DFT results

Calculations on an MFM capacitor at V = 0 (film: Pca21 Hf0.5Zr0.5O2 (001), both electrodes: Mo (110)) (8 cation planes thick, ordered alloy, bcc Mo strained to fit the film, abrupt single-domain model, polarization counted from cubic fluorite, with 1/6 O removed for each outermost cation at its top interface) with RPBE on r²SCAN+rVV10 geometries (remark: not checked against measurements; such voltages were far off in lab checks, mostly with the wrong sign) yield a built-in voltage (Φ_Bn,top − Φ_Bn,bottom)/q at D = 0 of 0.06 V.